| formula | symmetry | functional | remark | ΔE_mix vs. I4/mmm Mg2LaPt2 and I4/mmm Ca2LaPt2 [meV atom⁻¹] |
|---|---|---|---|---|
| orthorhombic Pt4La2MgCa3 | C222, no. 21 | vdW-DF-C09 | doubtful: it includes the strain energy of another functional's geometry | 4.835 |